| Compound | Case | Method | Remark | Log10 of the uptake rate on oxidised W over that on SiO2 (150 °C) | Log10 of the uptake rate on oxidised W over that on SiO2 (250 °C) | Log10 of the uptake rate on oxidised W over that on SiO2 (350 °C) |
|---|---|---|---|---|---|---|
| non-crystalline WO3 bearing 4.1 surface OH per nm² to mimic the native oxide of W metal in comparison with non-crystalline SiO2 bearing 4.1 surface OH per nm² | initial uptake of dicarbonyl(methylcyclopentadienyl)(nitrosyl)molybdenum with no inhibitor, partial pressure of the precursor: 10 Pa | transition-state theory on rev-vdW-DF2//r2SCAN+rVV10 (no better than guessing on published processes) | this method missed its lab check on sticking probabilities; first steps on ideal surfaces, not a film's selectivity; one patch of a glass that a learned potential made; the slab has a lower form; this approach missed its lab check on selectivity; uptake on oxidised W may be too low | 8.9 | 7.1 | 5.9 |